Calculated properties

| formula | case | theory | remark | result |
|---|---|---|---|---|
| otherwise hydrogen-covered (000-1) face of 4H-SiC | reaction SiH2Cl* + H* → SiH2* + HCl(g) (elimination from an adsorbed fragment; the group's Cl leaves with the other site's H, and its Si atom bonds to that site) at two neighbouring top atoms (C-SiH2Cl and C-H), 0.98 nm² cell | r2SCAN+rVV10 | - | TS bond length of the new Cl-H bond 1.90 Å; TS bond length of the new Si-C bond 2.24 Å; TS bond length of the scissile Si-Cl bond 2.82 Å; TS bond length of the scissile C-H bond 1.17 Å |
| otherwise clean 2×1-reconstructed Si(001) under an in-plane strain of +3.0% | reaction Cl* + H* → HCl(g) (recombinative desorption) at neighbouring atoms of two dimers in one row (Si-Cl and Si-H), 2.51 nm² cell | r2SCAN+rVV10 | a bare dimer is flat rather than buckled in some state; on this stretched face a flat dimer may be lower; the saddle may be that of another motion | transition-state interatomic distance of the Cl–H bond made in the reaction 1.32 Å; d(Si–H) at the TS (bond cleaved) 2.42 Å; d(Si–Cl) at the TS (bond cleaved) 3.66 Å; lower bound on the magnitude of the imaginary frequency at the transition state 24 cm⁻¹ |
| otherwise hydrogen-covered silicon (001)-(2×1) surface with a germanium top layer | reaction SiHCl* → Si* + HCl(g) (elimination from an adsorbed fragment; the group's Cl leaves with one of its own H atoms) bridging the two atoms of one dimer (Ge and Ge), 2.36 nm² cell | r2SCAN+rVV10 | - | transition-state interatomic distance of the Cl–H bond made in the reaction 1.47 Å; d(Si–Cl) at the TS (bond cleaved) 2.59 Å; d(Si–H) at the TS (bond cleaved) 1.76 Å; lower bound on the magnitude of the imaginary frequency at the transition state 590 cm⁻¹ |
| Ge(001)-(2×1) with all other surface sites capped by Cl | reaction Cl* + H* → HCl(g) (recombinative desorption) at the two atoms of one dimer (Ge-Cl and Ge-H), 2.56 nm² cell | r2SCAN+rVV10 | - | transition-state interatomic distance of the Cl–H bond made in the reaction 1.46 Å; d(Ge–H) at the TS (bond cleaved) 2.02 Å; d(Ge–Cl) at the TS (bond cleaved) 2.46 Å; lower bound on the magnitude of the imaginary frequency at the transition state 294 cm⁻¹ |
| fluorinated anatase TiO2(001), with 4.7 terminal F per nm² | etch step HCl(g) → Cl (on 1 Ti) + H (on 1 O) (HCl splitting its H-Cl bond, starting over Ti and O), 1.28 nm² cell | r2SCAN+rVV10 | - | r(Cl-H) at the TS, bond broken 1.37 Å; ν_imag of the transition state (lower bound) 339 cm⁻¹ |